compound; space group; system; functional; remark; E_form [eV]
CNZr2; No. 156; neutral V_C defect (site 3 of 3), pure-element reservoirs, 36-atom supercell; MACE-MPA-0 (machine-learned potential); -; 1.47
ordered In0.875Ga0.125Se; -; neutral Se_In defect (site 1 of 3) in a sheet, pure-element reservoirs, 32-atom supercell; r2SCAN+D3(BJ); doubtful: it includes the strain energy of another functional's geometry; 2.46